DFT results

Calculations on a Pt atom (bonded to 1 C at 1.98 Å, 6 Pt at 2.70 to 3.08 Å and 1 Hf at 3.06 Å; bonded to the added C; 0.3 Å outside the electrode's outer plane) at C on O's site (1.3 Å outside the electrode's outer plane) in a stack of monoclinic HfO2(010) between Pt(111) electrodes with PBEsol ΔSCF on r²SCAN geometries (remark: atoms' shifts narrowly missed their lab check; one small model of the interface; atoms move off their sites) yield a core-level Pt 4f binding-energy shift (relative to the same atom without the defect) of 0.30 eV, an initial-state part of the Pt 4f shift (relative to the same atom without the defect) of 0.01 eV and a final-state (screening) part of the Pt 4f shift (relative to the same atom without the defect) of 0.29 eV.